{"formula": "2H-MoS₂", "case": "N-Ti pair (NS–TiMo), 2H structure, lattice parameters fixed at measured values, net charge -1", "xc": "r2SCAN", "remark": "such values missed their lab check, which had only other elements", "initial-state contribution to the Mo 3d XPS binding-energy shift from the pristine crystal, averaged over 2 atoms 2.4 Å from the defect centre [eV]": -0.47, "S 2p XPS binding energy shift from the pristine host (initial-state approximation, one atom 2.4 Å away from the defect center) [eV]": -1.02, "initial-state contribution to the S 2p XPS binding-energy shift from the pristine crystal, averaged over 2 atoms 2.7 Å from the defect centre [eV]": -0.79, "initial-state contribution to the S 2p XPS binding-energy shift from the pristine crystal, averaged over 2 atoms 3.2 Å from the defect centre [eV]": -0.84, "initial-state contribution to the Mo 3d XPS binding-energy shift from the pristine crystal, averaged over 2 atoms 3.4 Å from the defect centre [eV]": -0.48, "initial-state contribution to the S 2p XPS binding-energy shift from the pristine crystal, averaged over 2 atoms 3.4 Å from the defect centre [eV]": -0.49}